* GeSiTe₃ [P-31m, no. 162]: r2SCAN+rVV10 (remark: without scattering by electrons; metallic, and in good metals electrons carry most of the heat; the lattice part leaves out scattering by electrons, so may be too high) vdW-corrected r2SCAN phonon thermal conductivity κph in the direction of best heat conduction at 300 K 3.0 W/m·K